Calculated properties

At the r2SCAN+rVV10 level, a C atom (in CHO2; bonded to H and 2 O) of reacted HCOOH (split into CHO2 (on Hf) and H (on N)) on aminated monoclinic HfO2(001), with 3.8 bridging NH2 and 3.8 bridging OH per nm² (coverage 0.95 per nm²) (remark: the surface is metastable, as it has a lower form; other products may be lower) shows a length of the C–H bond of 1.10 Å, a shortest C-O bond distance of 1.23 Å, a C-O bond length (max) of 1.29 Å and a z coordinate relative to the highest non-hydrogen atom of the slab without adsorbate of 0.8 Å. At the r2SCAN+rVV10 level, a C atom (bonded to H, C and Co, and to 3 Cu of the surface) of intact adsorbed dicobalt hexacarbonyl tert-butylacetylene on adsorbate-free Cu (111) facet (adsorbed at an areal density of 0.67/nm²) (remark: partly dissociated, with a bond stretched by over 18%) shows a length of the C–H bond of 1.11 Å, a bond length d(C-C) of 1.43 Å, a length of the C–Co bond of 2.17 Å, a distance from C to the nearest surface Cu atom of 2.08 Å, a d_max(C–Cu_surf) of 2.37 Å and a z coordinate relative to the highest non-hydrogen atom of the slab without adsorbate of 1.7 Å.